Calculated properties

InCd2NaS4 in Fmm2 by PBEsol => volume per atom 25.4 Å³/atom
BiInK2I6 in R3 by PET-MAD-S 1.6 (machine-learned potential) => C44 6.20 GPa, isotropic Poisson ratio (VRH) 0.363, aggregate compressional wave velocity VP 2.087 km s⁻¹, S-wave velocity of the polycrystalline material 0.967 km s⁻¹, elastic Debye temperature θD 89.97 K
MnPtPdCu in F-43m by TASK (remark: not the ground state) => theoretical band gap 0.00 eV
BiCuTe in C2/c, cell parameters taken from AuBiTe by BEEF-vdW => D(E) averaged from about 0.4 eV below to about 0.4 eV above EF 0.201 states/eV per atom
ReLaRb2N4 in I-4 by HSEsol => theoretical band gap 2.75 eV
Hf2VTiS8 in P-3m1 by PBEsol+SOC => magnetic moment per atom 0.08 μ_B/atom
Pb3GeO8 in P2, (001) biaxial strain, ε = -4.5% by r²SCAN => maximum first-shell O–neighbour separation r_max 2.201 Å, strain along the (001) plane normal 4.454 %
hafnium(III) nitride in P-62m by r²SCAN => lattice parameter a 5.379 Å, c-axis lattice parameter 3.025 Å, ρ 12.65 g/cm3, average nearest-neighbor distance 2.194 Å, d_min(Hf–first shell) 2.177 Å, maximum first-shell Hf–neighbour separation r_max 2.227 Å [experiment: HfN (Fm-3m): density = 14 g/cm³]
C40 titanium disilicide, +1.5% axial strain along [1-100] at fixed cross-section by PBEsol => D(E) averaged from about 0.2 eV below to about 0.2 eV above EF 0.405 states/eV per atom, total energy per atom referenced to zero strain 3.213 meV atom⁻¹, uniaxial stress σ (positive in tension) 4.794 GPa
Ni2RhW in I4/mmm, (100) biaxial strain, ε = -1% by WC => average vF 3.231 10⁵ m/s
Co4HfSc3 in Pmmm, (001) biaxial strain, ε = +0.75% by MACE-MPA-0 (machine-learned potential) => total energy per atom referenced to zero strain 1.155 meV atom⁻¹, mean biaxial stress (tension positive) 1.590 GPa
Cu2SrO2 in I41/amd by LDA (remark: doubtful: the differences between the cells may be largely numerical noise or rounding) => electron effective mass m* 1.15 mₑ